First-principles data

Formula	Symmetry	Functional	Electronic density of states near the Fermi level (within about 0.4 eV) [states/eV per atom]
In3S2	C2/m	HSE06	0.136
SrNbO3	R-3c	TPSS	0.262